Computed values

Compound	Symmetry	System	Theory	Remark	Result
Ni3Cu3Pt2	Fmmm	-	r2SCAN+rVV10	-	density of states within about 0.4 eV of the Fermi level 0.984 states/eV per atom; spin polarisation near the Fermi level -47.00 %; largest spin moment on one atom 0.730 μB; energy of mixing from PtNi3 and PtCu3 in the Pm-3m structure 57.56 meV/atom
BiScSe3	P2_1/m	-	PBEsol	doubtful	static dielectric constant 32
Cr6PdPtN2	Fm-3m	+2.25% shear strain between [001] and [110]	HSE12s	-	net magnetic moment 2.2 μB/atom
PbMn4Nb	F-43m	-	PBEsol	-	bulk modulus 200 GPa
Al5IrLa	P4/mmm	-	r2SCAN	-	resistivity from phonons at 300 K (in the basal plane) 10.68 μΩ cm; resistivity from phonons at 300 K (along c) 36.16 μΩ cm; electron-phonon coupling constant λ 0.267; electrons' mean free path at 300 K 14.43 nm
ZnCu2Ni	P4/mmm	-	vdW-DF-C09	-	density of states within about 0.2 eV of the Fermi level 0.276 states/eV per atom
Pt2SSe2Te	P3m1	-	rVV10	-	formation energy -0.3 eV/atom
Si2N2O	Cmc2_1	-4.5% (010) biaxial strain	LDA	-	theoretical smallest direct gap 5.723 eV